Simulation summary

Ti$_6$MgS$_2$ (space group P-62m) | PET-OMat-S (machine-learned potential) | incompressibility: 117 GPa
Sr$_3$Bi$_2$Se$_4$Te$_2$ (space group R-3m) | SevenNet-l3i5+D3(BJ) (machine-learned potential) | incompressibility: 42 GPa
V2Ta3Nb2C7 (space group R3m) | PET-OMAD-S (machine-learned potential) | incompressibility: 292 GPa
Pt$_2$RhCoAl$_4$ (space group Cmmm) | SevenNet-l3i5 (machine-learned potential) | incompressibility: 177 GPa
PtNi$_3$Cu$_2$ (space group P-3m1) | DFT (PBEsol) | incompressibility: 212 GPa
MgCuInTe$_3$ (space group Cm) | PET-OMat-S+D3(BJ) (machine-learned potential) | incompressibility: 45 GPa
InGaAlTe4 (space group P-4), P-4 order with 67% unlike pairs | MACE-MPA-0 (machine-learned potential) (remark: doubtful) | incompressibility: 20 GPa
AgGa2PSe2 (space group I-4m2) | PET-OMat-S (machine-learned potential) | incompressibility: 56 GPa
Rb$_2$ScSbSe$_4$ (space group P2/m) | DFT (PBEsol) | incompressibility: 40 GPa
TaSiP (space group P4/nmm) | r2SCAN meta-GGA | incompressibility: 186 GPa
GeHfO3 (space group R3m) | r2SCAN meta-GGA | incompressibility: 134 GPa
GdCdGa (space group P63/mmc) | SevenNet-l3i5 (machine-learned potential) | incompressibility: 62 GPa
Fe6Pt3PdNi2 (space group P4/mmm) | SevenNet-0 (machine-learned potential) | incompressibility: 183 GPa
Hg$_4$LaZn (space group Pmma) | PET-OMAD-S (machine-learned potential) | incompressibility: 60 GPa
SrCdS2O8 (space group R-3), on the lattice of SrMgS2O8 | r2SCAN meta-GGA | incompressibility: 96 GPa
NbW$_4$ (space group I4/m) | r2SCAN meta-GGA | incompressibility: 287 GPa
KScTe$_4$ (space group P4/nbm) | DFT (PBEsol) | incompressibility: 32 GPa
Mn2Ni3Ge (space group P63/mmc) | r2SCAN meta-GGA | incompressibility: 158 GPa
KIrSe$_2$ (space group P-3m1) | SevenNet-0 (machine-learned potential) | incompressibility: 53 GPa
BiPTe$_3$ (space group R3m) | PET-OMAD-S+D3(BJ) (machine-learned potential) | incompressibility: 57 GPa
Gd$_2$Mn$_2$O$_7$ (space group C2/m) | CHGNet 0.3.0 (machine-learned potential) (remark: doubtful: it relaxed to a cell whose proportions differ from the given one's by over 8%) | incompressibility: 90 GPa
InSnBi (space group I4mm) | DFT (PBEsol) | incompressibility: 49 GPa
Nb$_2$W$_2$CN$_2$ (space group C2), C2 order | PET-MAD-S 1.6 (machine-learned potential) | incompressibility: 294 GPa
BaLiBi (space group P63/mmc) | DFT (PBEsol) | incompressibility: 30 GPa